Computed values

Al2BaLa9N8 in P4mm, No. 99 was studied in DFT-r2SCAN, where its density equals 6.18 g/cm³, its energy above competing phases equals 33 meV/atom, its cohesive energy equals 5.42 eV/atom and its states at Fermi level equals 0.30 per eV per atom.

GaOSbSr in P63mc, No. 186 was studied in r²SCAN+rVV10, where its density equals 5.24 g/cm³, its energy above competing phases equals 7 meV/atom and its cohesive energy equals 4.32 eV/atom.

Within DFT-r2SCAN, Ga2N2Ti3 in P-3m1, No. 164 (spin-paired calculation) is found to have a density of 5.76 g/cm³, a cohesive energy of 5.48 eV/atom and a states at Fermi level of 0.523 per eV per atom.

Within rev-vdW-DF2, InNO4 in P21/c, No. 14 is found to have a density of 4.01 g/cm³ and an energy above competing phases of 30 meV/atom.

Within DFT-r2SCAN, RuTaTe4 in C2/m, No. 12 is found to have a density of 7.92 g/cm³, an energy above competing phases of 19 meV/atom, a cohesive energy of 4.28 eV/atom and a states at Fermi level of 0.38 per eV per atom.

Within DFT-r2SCAN, Li7Ti16N24 in Pmmm is found to have a density of 4.29 g/cm³, an energy above competing phases of 48 meV/atom, a cohesive energy of 5.85 eV/atom and a states at Fermi level of 0.13 per eV per atom.

Within DFT-r2SCAN, CsCuThTe3 in Cmcm is found to have a density of 6.03 g/cm³ and a cohesive energy of 4.10 eV/atom.

SeO2 in I4/m was studied in r²SCAN+rVV10, where its density equals 2.87 g/cm³, its energy above competing phases equals 58 meV/atom and its cohesive energy equals 3.49 eV/atom. When SeO2 (downeyite, P42/mbc) is measured, the density is 4.161 g/cm³ (X-ray).

Sr7Ag24BeF48 in P1 was studied in DFT-r2SCAN, where its density equals 5.55 g/cm³, its energy above competing phases equals 58 meV/atom and its cohesive energy equals 3.65 eV/atom.

NiPtP4 in P-1 was studied in r²SCAN+D4, where its density equals 6.70 g/cm³ and its energy above competing phases equals 82 meV/atom.

Within DFT-r2SCAN, Ir8TlW in Cmmm, No. 65 is found to have a density of 19.47 g/cm³, a cohesive energy of 6.74 eV/atom and a states at Fermi level of 0.636 per eV per atom.

Within DFT-r2SCAN, Nb3O8Tl in P21/m, No. 11 is found to have a density of 5.28 g/cm³, an energy above competing phases of 6 meV/atom and a cohesive energy of 6.34 eV/atom.